| compound | case | method | length of the new Al-Cl bond in the product [Å] | length of the new N-H bond in the product [Å] |
|---|---|---|---|---|
| (10-10) face of AlN with one F adsorbed on each topmost Al site and one H on each topmost N site | etch step *Al + *NH + HCl(g) + H2O(g) → *Al-Cl + *NH-H + H2O(g) (HCl splitting its H-Cl bond over Al and NH, with H2O as the proton's relay), 0.93 nm² supercell | r²SCAN+rVV10 | 2.21 | 1.03 |